According to PBEsol, Ag1 Pd8 (space group I4/mmm) (+3.6% biaxial strain in the (001) plane, other dimensions held) has an electronic density of states near the Fermi level (within about 0.2 eV) of 1.993 states/eV per atom, a strain energy E_s of 43.03 meV per atom and a mean in-plane stress σ_∥ (positive = tensile) of 11.62 GPa.
At the PBEsol level, Br1 K1 O3 (space group P21/m) shows a Br-site bond length averaged over the 3 nearest neighbours of 1.676 Å.